Computed values

Compound, Space group, Method, Density of states within about 0.2 eV of the Fermi energy [states/eV per atom]
IMoP, "P6₃mc, no. 186", r2SCAN, 0.293
Cu₂MoTi, "Pmn2₁, no. 31", LDA, 1.133